Computed values

r²SCAN gives an O atom (neighbours Zn at 1.92 Å (which has 4 O), In at 2.08 Å (5 O), In at 2.08 Å (5 O); 3.91 Å from the defect) at an O vacancy (charge 0; the missing O was bonded to 2 In and 2 Zn; nearest metals In at 1.4 Å, Zn at 1.8 Å, In at 2.4 Å, Zn at 2.8 Å and In at 3.8 Å) in amorphous InGaZnO4 (remark: such values missed their lab check; a learned potential made the glass) a nuclear quadrupole coupling constant C_Q of ¹⁷O of -2.92 MHz and a η_Q of 0.46.

ωB97M-V//r²SCAN+rVV10 predicts that CoCp(CO)2 adsorbed on dried amorphous SiO2, with strained, exposed Si and 1.4 free OH per nm² (coverage 0.69 per nm², reacted: its Co on 1 Si, 1 of its C on 1 O, inserted into a surface bond, and in the surface 1 Si-O bond opened) (remark: the same calculation in r2SCAN+rVV10 missed its lab check; one small patch, and a learned potential made the glass; the surface is metastable, as it has a lower form; other products may be lower) has a reactive adsorption energy relative to the gas-phase molecule (negative = exothermic) of -1.17 eV.